First-principles data

DyCrO₄ zircon by r2SCAN meta-GGA (remark: 4f levels left out) -> net moment without 4f moments 1 μB per formula unit, magnetisation without 4f moments 0.15 T, spin polarisation at Fermi level percent without 4f moments 100